Simulation summary

formula  space group  system  theory  DOS within ~0.2 eV of EF [states/eV per atom]
Pb4AuRh  #97  (100) facet, 7.0 Å slab  DFT-PBEsol  0.523